Simulation summary

With HSE06, we obtain for AlOI (space group Pca21) a computed band gap of 2.80 eV.